Si: silicon with 1 Na added and 3 Si removed, in charge state −1, structure 7c1f22 was studied in PBEsol, where its energy from the start equals -0.73 eV.